DFT results

crystal	space group	functional	remark	formation enthalpy [eV per atom]
tetragonal CoNi12Cu3	P4/mmm, tetragonal	LDA	doubtful: it includes the strain energy of another functional's geometry	0.04
CsPbBr3	R-3c	r²SCAN-L	-	-1.56
cubic CaCuBi	F-43m, cubic	SOGGA	-	-0.46
rhombohedral Pb3Sn2S3Te2	R3m, rhombohedral	HSE06	doubtful: it includes the strain energy of another functional's geometry	-0.41
tetragonal Co8Ru	I4/mmm, tetragonal	MACE-MPA-0 (machine-learned potential)	-	0.08
Pt2P	P4/mmm	LDA	-	-0.15
trigonal ordered Ga1.5Al1.5P2N	P3m1, trigonal	TM	doubtful: the cell isn't fully relaxed	-0.40
monoclinic SnMoSSe3	Pm, monoclinic	r²SCAN+rVV10	-	-0.44
Hf2ZrTaW4Si4	Amm2	optB86b-vdW	doubtful: it includes the strain energy of another functional's geometry	-0.39
hexagonal MgYCu2	P63/mmc, hexagonal	r2SCAN	-	-0.21
cubic Na3SbTe4	I-43m, cubic	PBEsol+D3(BJ)	-	-0.48
trigonal BaCa2CuSnSiO8	P3, trigonal	MACE-MPA-0 (machine-learned potential)	-	-2.35
hexagonal Sn4AlC2Se	P-6m2, hexagonal	PET-MAD-S 1.6 (machine-learned potential)	-	0.71
Ti3NbNi2	P4/mmm	PBEsol	-	-0.23
tetragonal FeSi5	I4/mcm, tetragonal	r2SCAN	-	0.21
trigonal Sn3S4Te2	P3m1, trigonal	SCAN+rVV10	-	-0.07